formula	space group	case	theory	remark	E_surf [J/m2]
Ta₄N₅	I4/m, no. 87	(310) slab	DFT-r2SCAN	-	1.6
Sr₂Mg₃Se₅	C2/m, no. 12	(101) slab	r²SCAN+rVV10	-	0.5
NiRhBi₄	P2₁/c, no. 14	(001) slab, no spin	r²SCAN+rVV10	-	0.5
LuWO4Cl	P4/nmm	(001) surface	DFT-r2SCAN	-	0.3
Al₂AsP	Pmc2₁, no. 26	(110) slab	DFT-r2SCAN	-	0.8
Na₂HgCd₂Te₄	C2/c, no. 15	(211) slab	DFT-r2SCAN	-	0.3
Zn₄Ti₃Ge₃O₁₆	P1, no. 1	(1̄11) slab	DFT-r2SCAN	may be polar	1.1
Sc₅Zr₂Ta₃Os₁₀	C2/m, no. 12	(112̄) slab	DFT-r2SCAN	-	3.0
Mg₃V₂O₈ (magnesium orthovanadate)	R3̄m, no. 166	(022̄1) slab	DFT-r2SCAN	-	1.0
Cd₂ZnBeTe₄	Pc, no. 7	(210) slab	DFT-PBEsol	-	0.3
Sc₂CSe	P6₃/mmc, no. 194	(101̄0) slab	DFT-r2SCAN	-	1.1
Sc₃Ge₆SbTe₁₂	P1̄, no. 2	(101̄) slab	DFT-r2SCAN	-	0.2
Ba2SiTe4	P21/m	(11-2) surface	r²SCAN+rVV10	-	0.4
Cs₆Pb₅InBr₁₈	P1, no. 1	(101) slab	r²SCAN+rVV10	-	0.2
ThHfN₂	R3̄m, no. 166	(0001) slab	DFT-r2SCAN	-	2.2
CaPd₆Ag	P4/mmm, no. 123	(001) slab	DFT-r2SCAN	-	1.4
Ti6IrSnO	Pmn21	(111) surface	DFT-PBEsol	-	2.1
TlInCl2	P213	(311) surface	r²SCAN+rVV10	-	0.3
Pt3Sb	Pm-3m	(110) surface	DFT-r2SCAN	perhaps lowered by a distortion	0.5
Pt₂Sb	Pnma, no. 62	(111) slab	DFT-r2SCAN	-	0.6
CuTaO₃	R3̄c, no. 167	(022̄1) slab	DFT-r2SCAN	-	0.9
Ni₃Zr₈IrN₈Se₈	R3̄m, no. 166	(011̄8) slab	DFT-r2SCAN	-	1.0
NaSn6Ge24TcTe32	Cm	(110) surface	r²SCAN+rVV10	-	0.3
Ca4Bi2Se	Fd-3m	(110) surface	DFT-r2SCAN	may be polar	0.5
IrCu₁₇P₉	I4̄m2, no. 119	(211) slab	DFT-r2SCAN	-	1.0
CuNO₃ (copper(I) nitrate)	Cc, no. 9	(112̄) slab	r²SCAN+U+rVV10	-	0.3
Zr₂O	P3̄m1, no. 164	(011̄1) slab	DFT-r2SCAN	-	1.6
Be₂GeSiAs₄	I4̄, no. 82	(114) slab	DFT-r2SCAN	may be polar	1.1
Ag16PdTa14WO48	R-3	(10-11) surface	DFT-r2SCAN	may be polar	1.3
V5Mn4Fe2	P4/mmm	(102) surface	DFT-r2SCAN	-	2.5
La3TaS7	P63	(10-11) surface	DFT-r2SCAN	-	0.5
Ga₂TeSe	R3m, no. 160	(011̄5) slab	r²SCAN+rVV10	may be polar	0.6